Computed values

Na2TbMoO4(PO4) (Ibca, No. 73)
functional: r2SCAN meta-GGA
mean Bader basin volume (Na): 9.9 Å³
mean Bader basin volume (Tb): 13.0 Å³
mean Bader basin volume (Mo): 11.2 Å³
mean Bader basin volume (P): 2.7 Å³
mean Bader basin volume (O): 17.4 Å³

PtAu$_3$ (No. 12)
functional: r2SCAN meta-GGA
mean Bader basin volume (Pt): 17.1 Å³
mean Bader basin volume (Au): 16.8 Å³

Ra$_2$LaMoO$_6$ (No. 12)
functional: r2SCAN+U
mean Bader basin volume (Ra): 26.6 Å³
mean Bader basin volume (La): 17.5 Å³
mean Bader basin volume (Mo): 9.3 Å³
mean Bader basin volume (O): 14.2 Å³

Na$_2$HPO$_3$·5H$_2$O (No. 31)
functional: r2SCAN+rVV10
mean Bader basin volume (Na): 8.6 Å³
mean Bader basin volume (H): 2.6 Å³
mean Bader basin volume (P): 3.7 Å³
mean Bader basin volume (O): 18.7 Å³

Na4TlRh3O8 (R-3m)
functional: r2SCAN meta-GGA
mean Bader basin volume (Na): 7.7 Å³
mean Bader basin volume (Tl): 15.4 Å³
mean Bader basin volume (Rh): 12.6 Å³
mean Bader basin volume (O): 12.3 Å³

Rb$_2$UO$_2$Se$_2$ (No. 12)
functional: r2SCAN+rVV10
mean Bader basin volume (Rb): 27.2 Å³
mean Bader basin volume (U): 17.3 Å³
mean Bader basin volume (O): 16.9 Å³
mean Bader basin volume (Se): 39.4 Å³

C$_8$H$_{12}$Br$_2$O (No. 2)
functional: r2SCAN+rVV10
mean Bader basin volume (C): 7.7 Å³
mean Bader basin volume (H): 6.2 Å³
mean Bader basin volume (O): 13.2 Å³
mean Bader basin volume (Br): 33.8 Å³

Mn2Fe3 (P4/mmm)
functional: r2SCAN meta-GGA
mean Bader basin volume (Mn): 12.6 Å³
mean Bader basin volume (Fe): 12.9 Å³